clean (-111) face of HfO2 in the monoclinic phase, S atom (in C2H5S; bonded to C, and to Hf of the surface; accepting an H bond from O) of reacted EtSH (split into C2H5S (on Hf) and H (on O)), adsorbed at a surface density of 0.76 × 10¹⁴ per cm² | PBEsol ΔSCF on r2SCAN+rVV10 geometries (remark: its lab check passed, but had no case like this; other products may be lower) | BE(S 2p3/2) relative to E_vac of the surface prior to adsorption (single-line experimental calibration): 166.63 eV
bare Ir(111), S atom (bonded to 3 Ir of the surface) of reacted H2S (split into S (on Ir) and 2 × H (on Ir)), coverage 0.98 per nm² | r2SCAN ΔSCF on r2SCAN+rVV10 geometries (remark: other products may be lower) | S 2p3/2 binding energy (referenced to the Fermi level, calibrated to one measured line): 162.09 eV